Simulation summary

When Sr<sub>2</sub>SiO<sub>4</sub> (No. 70) is calculated with PBEsol, the electron band mass is 0.42 mₑ.